Calculated properties

Compound & Symmetry & Method & Remark & Result & experiment \\
\hline
CsCuZrSe3 & Cmcm & PBE & - & computed smallest valence-to-conduction band separation at the same k-point 0.30 eV & - \\
tetragonal Tl9LaTe6 & I4/m & HSE06 & - & computed smallest valence-to-conduction band separation at the same k-point 1.11 eV & - \\
double perovskite Sr2AlSbO6 & - & r2SCANh & - & net magnetic moment μ 0.0 μ_B/atom & - \\
SrLu2O2F4 & Pm & HSE06 & - & computed smallest valence-to-conduction band separation at the same k-point 5.42 eV & - \\
trigonal CaIn2AsP & P-3m1 & HSE06 & - & computed band gap 0.9 eV & - \\
trigonal Ca5SiSb2 & P-3m1 & r2SCAN+rVV10 & - & V/N 34 Å3/atom & - \\
orthorhombic ordered NpIn2.5Ga0.5 & Pbam & r2SCAN & - & E_form -0.4 eV per atom & - \\
clinopyroxene NaMnGe2O6 & - & r2SCAN+U & - & E_form -2.0 eV per atom & - \\
orthorhombic ScSi2 & Cmcm & r2SCAN & - & net magnetic moment μ 0.0 μ_B/atom & - \\
HgPtS2 & C2/m & r2SCAN+rVV10 & - & theoretical density 8.93 g/cm3; energy relative to competing phases 54 meV atom⁻¹; cohesive energy (E_coh) 3.59 eV per atom & - \\
rhombohedral Bi2GeTe4 & R-3m & r2SCAN & - & E_form -0.2 eV per atom & formation enthalpy -149.8 kJ/mol, or -0.2218 eV/atom (298 K, EMF) \\
monoclinic Pd3S4Cl2 & C2/m & rev-vdW-DF2 & - & V/N 20 Å3/atom & - \\
Na2AgCoF6 & P21/c & r2SCAN & - & net magnetic moment μ 0.0 μ_B/atom & - \\
orthorhombic K2Tl4Cu3Cl10 & Pmm2 & r2SCAN+rVV10 & the magnetic order is undecided & maximum atomic magnetic moment μ_max 0.26 μ_B; volume magnetization μ0M 0.02 T; magnitude of the spin polarisation of the Fermi-level density of states 99 %; FM stabilisation energy against the most favourable competing order 0.0 meV per magnetic atom & - \\
PbS2O7 & C2/c & r2SCANh & - & computed smallest valence-to-conduction band separation at the same k-point 6.09 eV; computed SOC-corrected band gap 5.17 eV; theoretical density 3.83 g/cm3 & - \\
BaAgO2Cl & Cmcm & r2SCAN+rVV10 & - & theoretical density 4.96 g/cm3; cohesive energy (E_coh) 4.12 eV per atom & - \\